First-principles data

At the DFT (PBEsol) level, randomly placed F atoms on N sites in HfN [Fm-3m] (12.0 per 100 lattice sites, or 24% of the N sites) (remark: the lattice partly rebuilt itself on relaxing; a cell changed shape, which a film might not allow) shows a typical dNN(F–F) of 2.25 angstrom, a typical interatomic distance from fluorine to the closest nitrogen atom of 2.56 angstrom, a typical interatomic distance from fluorine to the closest hafnium atom of 2.10 angstrom, a typical dNN(N–N) of 3.12 angstrom, a typical interatomic distance from nitrogen to the closest hafnium atom of 2.16 angstrom and a typical dNN(Hf–Hf) of 3.02 angstrom.